Crystal & Space group & Case & Theory & Remark & Surface energy γ [J/m²] & experimental value \\
\hline
B20 NiSi & P213 & (001) surface, 4.5 Å film & PBEsol & - & 1.19 & - \\
Ni3Sn4 & C2/m & (110) surface, 7.6 Å film & MACE-MPA-0 (machine-learned potential) & - & 0.99 & - \\
Al₂Ga₂PdGe & R3m & (112̄0)-oriented surface, 8.6-Å-thick slab & PBEsol & - & 0.91 & - \\
ordered Ga₀.₆Al₀.₄P₀.₄As₀.₆ & R3m & (112̄0)-oriented surface, 6.0-Å-thick slab & SCAN & doubtful: it includes the strain energy of another functional's geometry & 0.89 & - \\
HfZr2Ni3Al3 & Amm2 & (010) surface, 17.7 Å film & PBEsol & - & 2.33 & - \\
CuPt-ordered In₀.₅Ga₀.₅Sb & R3m & (112̄0)-oriented surface, 8.9-Å-thick slab & PBEsol & - & 0.46 & - \\
ordered Ge₀.₅Si₀.₅O₂ & Pmn2₁ & (010)-oriented surface, 17.3-Å-thick slab & PBE & doubtful: it includes the strain energy of another functional's geometry & 0.59 & - \\
NiFe₂ & P3̄m1 & (0001)-oriented surface, 9.8-Å-thick slab & EAM (force field) & - & 1.89 & - \\
NiCoSi₄ & P4/mmm & (101)-oriented surface, 12.3-Å-thick slab & SevenNet-0 (machine-learned potential) & - & 0.85 & - \\
Si₃CGe₂ & I4̄m2 & (100)-oriented surface, 7.2-Å-thick slab & PBEsol & - & 1.00 & - \\
Sc₂GeHfO₇ & Cm & (010)-oriented surface, 4.4-Å-thick slab & r2SCAN & - & 1.41 & - \\
Mo₂W₅ & C2/m & (110)-oriented surface, 8.6-Å-thick slab & PET-OMat-S (machine-learned potential) & - & 3.34 & - \\
Co2Sb & P4/nmm & (100) surface, 9.3 Å film & LDA & doubtful: it includes the strain energy of another functional's geometry & 1.94 & - \\
Hf₂P₂S & P3̄m1 & (112̄0)-oriented surface, 7.5-Å-thick slab & revPBE & doubtful: it includes the strain energy of another functional's geometry & 0.48 & - \\
trigonal tellurium & P3₁21 & (0001)-oriented surface, 8.0-Å-thick slab & PBE & doubtful: it includes the strain energy of another functional's geometry & 0.61 & - \\
TaSiC₂ & R3m & (112̄0)-oriented surface, 8.0-Å-thick slab & rev-vdW-DF2 & doubtful: it includes the strain energy of another functional's geometry & 2.13 & - \\
TiSi (titanium monosilicide) & Cmmm & (100)-oriented surface, 5.4-Å-thick slab & MACE-MPA-0 (machine-learned potential) & - & 1.71 & - \\
ZrGa2-type Al₂Ti & - & (010)-oriented surface, 12.1-Å-thick slab & PBE & - & 1.56 & - \\
Ti₂CO & R3̄m & (112̄0)-oriented surface, 9.0-Å-thick slab & MACE-MPA-0 (machine-learned potential) & - & 2.65 & - \\
Si₂CGe & P3m1 & (112̄0)-oriented surface, 6.8-Å-thick slab & r2SCAN & - & 0.44 & - \\
bcc indium metal & - & (111)-oriented surface, 4.3-Å-thick slab & LDA & doubtful: it includes the strain energy of another functional's geometry & 0.65 & In (I4/mmm): mean surface energy 0.63 J/m² (generally measured just below the melting point) \\
CrTiSe₂ & P3̄m1 & (101̄0)-oriented surface, 9.5-Å-thick slab & MACE-MPA-0 (machine-learned potential) & - & 0.51 & - \\
Al₅NP₄ & Imm2 & (100)-oriented surface, 7.5-Å-thick slab & PBE & - & 0.77 & - \\
bct elemental tin & I4/mmm & (100)-oriented surface, 7.9-Å-thick slab & PBE & doubtful: it includes the strain energy of another functional's geometry & 0.45 & Sn (phase not stated): mean surface energy 0.68 J/m² (at melting point) \\